Calculated properties

Within DFT-PBE, the gallium indium nitride GaIn3N4 (space group #156) (with the lattice vectors of GaY3N4) is found to have a theoretical electronic band gap of 0.00 eV.
the zirconium molybdenum nitride ZrMoN2 (space group #164) (biaxial ε∥ = +3%, (11-20) plane) was studied in DFT (LDA), where its density of states within about 0.2 eV of the Fermi energy equals 0.295 states/eV per atom, its E_strain equals 37.81 meV per atom and its mean in-plane stress σ∥ (positive = tensile) equals 18.70 GPa.
Within DFT-PBEsol, Pb2GeS3 (space group #164) (biaxial ε∥ = +2.4%, (0001) plane) is found to have a cell parameter a of 4.122 Å, a unit-cell edge length c of 9.731 Å, a crystallographic density Dx of 6.764 g/cm³, an average nearest-neighbor distance ⟨dNN⟩ of 2.852 Å, a shortest bond length from Ge to its first coordination sphere of 2.762 Å and a longest Ge bond length in the first coordination shell of 2.762 Å.
A two-dimensional crystal of Ga4TeSe2S was studied in WC, where its electron effective mass m* equals 0.19 m0.